{"formula": "Li2PbCl6", "sg": "R3", "xc": "r2SCAN+rVV10", "net moment [μB/atom]": 0.00}